Computed values

In3Ga2AlSb6 (space group Cm) by PET-MAD-S 1.6 (machine-learned potential) -> elastic Debye temperature 220.4 K